Crystal  Space group  Method  Remark  Energy of mixing from MgBe2ZnSe4 and MgBe2ZnS4 in the P-42m structure [meV/atom]
Be$_{2}$MgS$_{3}$SeZn  Cm  DFT-HSE06  doubtful: it includes the strain energy of another functional's geometry  8.444